First-principles data

Q: What does r2SCAN meta-GGA give for the (0 0 1) facet of AlGa5Os2 (space group No. 35) (remark: may be polar)?
A: The surface energy is 1.63 J/m2.

Task: estimate the r2SCAN meta-GGA result for Na3BO3 (trisodium orthoborate) (space group No. 176).
Answer: magnetic moment 0.00 μB/atom

Task: estimate the HSE06 hybrid DFT result for AlTlFeH6 (space group No. 12).
Answer: calculated least direct gap 2.62 eV and calculated band gap with spin-orbit coupling 2.34 eV

Task: estimate the r2SCAN meta-GGA result for Zr5C3N2 (space group I4/mmm).
Answer: volume 12.7 Å³/atom

Task: estimate the r2SCAN meta-GGA result for Al7ScAs (space group No. 129) (spin-orbit: if heavy).
Answer: resistivity at 300 K of a square wire 8 nm wide in r2SCAN, with any correction for spin-orbit coupling 15.2 μΩ cm

Task: estimate the r²SCAN+rVV10 result for the (0 1 0) facet of Bi2Ga3InNa4Sb14 (space group No. 6).
Answer: surface energy 0.73 J/m2

Task: estimate the r2SCAN meta-GGA result for Sc2B2Se (space group No. 166).
Answer: formation energy -1.14 eV/atom

Task: estimate the r²SCAN+rVV10 result for Co2CaGeO6 (space group No. 148).
Answer: formation energy -2.00 eV/atom